First-principles data

Mg(BF4)2 (P-3m1) by vdW-DF-cx → exfoliation energy 15.2 meV/Å²
tetragonal La<sub>2</sub>HfN<sub>2</sub>Te<sub>2</sub> (I4/mmm, tetragonal) by r²SCAN+rVV10 → volume 22.3 Å³/atom
monoclinic MnTiBr<sub>5</sub> (C2/m, monoclinic) by r²SCAN+U+rVV10 → calculated least direct gap 1.97 eV
cubic Cs<sub>2</sub>LiScCl<sub>6</sub> (Fm-3m, cubic) by DFT-HSE06 → calculated least direct gap 5.38 eV
tetragonal LaMnPO (P4/nmm, tetragonal), double counting: following, kelvin: 600 by PBEsol+DMFT at 600 K → magnetic ions' share of the states at the poorer edge of the gap by DMFT, taken as 0 if there is no gap or a wide band sets it 34 %
Li5Cu2C12 (P-3m1) by DFT-PBE → density 2.49 g/cm³, energy above competing phases 43 meV/atom, cohesive energy 5.73 eV/atom, states at Fermi level 0.22 per eV per atom
beta-lanthanum scandium borate by DFT-r2SCAN → energy of formation -3.30 eV/atom
LiSi2N3 (Cmc21) by DFT-r2SCAN → volume 9.7 Å³/atom